According to PET-OMat-S (machine-learned potential), LuGaSe2 (R-3m) has a bulk modulus B0 of 40 GPa.

At the DFT (PBEsol) level, ZrAuCu2 (Pmm2) shows an atomic volume of 15 Å³ per atom.